Calculated properties

crystal & system & theory & remark & defect charge state with E$_F$ aligned to the electrode Fermi level [e] & change in the electrode's Bader electron count caused by the defect & charge state of the Cl atom by Bader charge partitioning [e] & Cl–Hf bond length, the shortest bond of the Cl atom [Å] \\
\hline
Cl in place of O in a stack of (010) monoclinic HfO$_2$ between (001) TiN electrodes & in monoclinic HfO$_2$, 10.3 Å from the outermost electrode layer at interface 1, site with 3 Hf nearest neighbours, areal density 9.4×10¹³ cm⁻² & r2SCAN meta-GGA & one site in one model & 1 & 0.44 & -0.69 & 2.39 \\